{"compound": "Ti4Cu2Al3Pt", "space_group": "Amm2", "method": "DFT (PBEsol)", "density of electronic states g(E) within roughly 0.4 eV on either side of the Fermi level [states/eV per atom]": 0.872, "spin polarisation in the vicinity of the Fermi level [%]": -0.67, "largest atomic spin magnetic moment [μ_B]": 0.312, "ΔE_mix vs. I4mm Ti2CuAl2 and I4mm Ti2CuPt2 [meV per atom]": -26.36}
{"compound": "Sr2CuNi3Sb4", "space_group": "C222", "system": "platinum-on-nickel substitution (5-fold site), 1 in every 9 substituted", "method": "hybrid DFT (HSE06)", "density of electronic states g(E) within roughly 0.4 eV on either side of the Fermi level [states/eV per atom]": 0.377}
{"compound": "La2SbTe3", "space_group": "P4/nmm", "system": "neutral missing tellurium atom (site 3 of 3), 24-atom supercell", "method": "DFT (r2SCAN)", "remark": "doubtful", "density of electronic states g(E) within roughly 0.4 eV on either side of the Fermi level [states/eV per atom]": 0.246}
{"compound": "Fe3Ni4Al", "space_group": "I4/mmm", "method": "hybrid DFT (HSE06)", "density of electronic states g(E) within roughly 0.4 eV on either side of the Fermi level [states/eV per atom]": 0.423, "spin polarisation in the vicinity of the Fermi level [%]": -44.55, "largest atomic spin magnetic moment [μ_B]": 3.225}
{"compound": "Ti5Pd2NiSi8", "space_group": "Pm", "system": "tantalum-on-titanium substitution (site 3 of 5), 20% Ta substitution", "method": "DFT (r2SCAN)", "density of electronic states g(E) within roughly 0.4 eV on either side of the Fermi level [states/eV per atom]": 0.445}
{"compound": "ScZnIn", "space_group": "P6_3mc", "system": "neutral zinc self-interstitial, 36-atom supercell", "method": "vdW-DF2", "density of electronic states g(E) within roughly 0.4 eV on either side of the Fermi level [states/eV per atom]": 0.407}
{"compound": "Sr2Cu3S2O3", "space_group": "Imm2", "method": "DFT (r2SCAN)", "density of electronic states g(E) within roughly 0.4 eV on either side of the Fermi level [states/eV per atom]": 0.453}
{"compound": "Pd2SnP", "space_group": "Pnma", "system": "arsenic-on-phosphorus substitution, 1 in every 8 substituted", "method": "DFT (PBEsol)", "density of electronic states g(E) within roughly 0.4 eV on either side of the Fermi level [states/eV per atom]": 0.307}
{"compound": "FeNiAl2", "space_group": "P4/mmm", "system": "copper-on-nickel substitution, 1 in every 8 substituted", "method": "vdW-DF3-opt1", "density of electronic states g(E) within roughly 0.4 eV on either side of the Fermi level [states/eV per atom]": 0.591}
{"compound": "Ta2W3TiC6", "space_group": "P4mm", "system": "germanium-on-carbon substitution (next to 4 Ta and 2 W), 1 in every 24 substituted", "method": "BEEF-vdW", "density of electronic states g(E) within roughly 0.4 eV on either side of the Fermi level [states/eV per atom]": 0.385}
{"compound": "HfPt4Se10", "space_group": "P-3m1", "system": "neutral hafnium-on-platinum antisite defect (site 1 of 2), 45-atom supercell", "method": "rVV10", "density of electronic states g(E) within roughly 0.4 eV on either side of the Fermi level [states/eV per atom]": 0.265}
{"compound": "CoAg", "space_group": "R-3m", "system": "ruthenium-on-cobalt substitution, 1 in every 16 substituted", "method": "DFT (PBEsol)", "density of electronic states g(E) within roughly 0.4 eV on either side of the Fermi level [states/eV per atom]": 1.100, "spin polarisation in the vicinity of the Fermi level [%]": -70.13, "total spin moment per cell [μ_B]": 27.14, "largest atomic spin magnetic moment [μ_B]": 1.809}
{"compound": "pyrite-type PdSe2", "method": "BEEF-vdW", "density of electronic states g(E) within roughly 0.4 eV on either side of the Fermi level [states/eV per atom]": 0.593}
{"compound": "Sr2PdGa10", "space_group": "I4/mmm", "method": "r2SCAN+rVV10", "remark": "doubtful", "density of electronic states g(E) within roughly 0.4 eV on either side of the Fermi level [states/eV per atom]": 0.250}
{"compound": "VRh6Al", "space_group": "P4/mmm", "system": "gold-on-rhodium substitution (site 2 of 2), 1 in every 24 substituted", "method": "DFT (PBEsol)", "density of electronic states g(E) within roughly 0.4 eV on either side of the Fermi level [states/eV per atom]": 0.810}
{"compound": "TiIr2In", "space_group": "I4/mmm", "method": "DFT (r2SCAN)", "density of electronic states g(E) within roughly 0.4 eV on either side of the Fermi level [states/eV per atom]": 0.281}
{"compound": "ZrRh2Cu", "space_group": "Fm-3m", "system": "neutral missing zirconium atom, 32-atom supercell", "method": "DFT (r2SCAN)", "density of electronic states g(E) within roughly 0.4 eV on either side of the Fermi level [states/eV per atom]": 0.735}
{"compound": "Nb4ZnSnC2", "space_group": "P-6m2", "system": "cadmium-on-zinc substitution, 1 in every 4 substituted", "method": "TM", "density of electronic states g(E) within roughly 0.4 eV on either side of the Fermi level [states/eV per atom]": 0.490}
{"compound": "α′-Ag3In", "method": "DFT (LDA)", "density of electronic states g(E) within roughly 0.4 eV on either side of the Fermi level [states/eV per atom]": 0.325}
{"compound": "BaZn2Si2", "space_group": "I4/mmm", "system": "neutral silicon-on-zinc antisite defect, 25-atom supercell", "method": "DFT (r2SCAN)", "density of electronic states g(E) within roughly 0.4 eV on either side of the Fermi level [states/eV per atom]": 0.218}
{"compound": "Nb5Mo4Al", "space_group": "P4/mmm", "system": "neutral hydrogen interstitial, 40-atom supercell", "method": "DFT (r2SCAN)", "density of electronic states g(E) within roughly 0.4 eV on either side of the Fermi level [states/eV per atom]": 0.597}
{"compound": "Ti4NbMo3C4", "space_group": "R3m", "system": "neutral Mo-on-Ti antisite (site 1 of 2), 24-atom cell", "method": "r2SCAN+D3(BJ)-ATM", "density of electronic states g(E) within roughly 0.4 eV on either side of the Fermi level [states/eV per atom]": 0.738}
{"compound": "TiTaWMo", "space_group": "F-43m", "system": "neutral Mo vacancy, 32-atom cell", "method": "DFT (r2SCAN)", "density of electronic states g(E) within roughly 0.4 eV on either side of the Fermi level [states/eV per atom]": 1.170}
{"compound": "TaNb2WS8", "space_group": "R3m", "system": "chlorine-on-sulfur substitution (site 5 of 8), 1 in every 24 substituted", "method": "HSE06+D3(BJ)", "density of electronic states g(E) within roughly 0.4 eV on either side of the Fermi level [states/eV per atom]": 0.408}
{"compound": "Pd3Bi2S2", "space_group": "I2_13", "system": "neutral palladium-on-bismuth antisite defect, 28-atom supercell", "method": "DFT (LDA)", "density of electronic states g(E) within roughly 0.4 eV on either side of the Fermi level [states/eV per atom]": 0.335}
{"compound": "Bi2O2Te", "space_group": "I4/mmm", "system": "H substituting for O, 25% H", "method": "DFT (LDA)", "remark": "doubtful: the average over energy may be far from the value at the Fermi level itself, and can even change the other way", "density of electronic states g(E) within roughly 0.4 eV on either side of the Fermi level [states/eV per atom]": 0.337}
{"compound": "La2AsSe", "space_group": "P4/mmm", "system": "phosphorus-on-selenium substitution, 1 in every 8 substituted", "method": "hybrid DFT (HSE06)", "density of electronic states g(E) within roughly 0.4 eV on either side of the Fermi level [states/eV per atom]": 0.286}
{"compound": "BaMoWO6", "space_group": "P312", "method": "SOGGA", "density of electronic states g(E) within roughly 0.4 eV on either side of the Fermi level [states/eV per atom]": 0.384, "spin polarisation in the vicinity of the Fermi level [%]": 79.79, "largest atomic spin magnetic moment [μ_B]": 1.403}
{"compound": "delta-Pd2Al3", "system": "tungsten-on-aluminum substitution (6-fold site), 2.38% W substitution", "method": "DFT (PBEsol)", "density of electronic states g(E) within roughly 0.4 eV on either side of the Fermi level [states/eV per atom]": 0.285}
{"compound": "Rb2VCl5Br", "space_group": "I4mm", "system": "Ta substituting for V, 1 in 4", "method": "SCAN+rVV10", "density of electronic states g(E) within roughly 0.4 eV on either side of the Fermi level [states/eV per atom]": 0.222, "spin polarisation in the vicinity of the Fermi level [%]": 99.93, "total spin moment per cell [μ_B]": 4, "largest atomic spin magnetic moment [μ_B]": 1.440}
{"compound": "HfVMn4", "space_group": "F-43m", "system": "neutral hafnium-on-vanadium antisite defect, 24-atom supercell", "method": "LAK", "remark": "doubtful", "density of electronic states g(E) within roughly 0.4 eV on either side of the Fermi level [states/eV per atom]": 0.889, "spin polarisation in the vicinity of the Fermi level [%]": 6.49, "total spin moment per cell [μ_B]": 22.32, "largest atomic spin magnetic moment [μ_B]": 2.479}
{"compound": "WRhCo2", "space_group": "Amm2", "method": "DFT (PBEsol)", "density of electronic states g(E) within roughly 0.4 eV on either side of the Fermi level [states/eV per atom]": 0.779, "spin polarisation in the vicinity of the Fermi level [%]": -4.11, "largest atomic spin magnetic moment [μ_B]": 0.492}